First-principles data

AlCa₃O (Pm3̄m), (111) surface, Ca₃Al-terminated, with O beneath by r2SCAN → E_vac − EF 3.63 eV
krauskopfite (BaSi₂O₄(OH)₂·2H₂O), (001) surface, terminated by H (out of O₃H), with O (out of SiOH), H, SiH (out of SiOH), H, 3 O (out of O₃H) and BaO beneath by r2SCAN → specific surface energy 0.78 J/m^2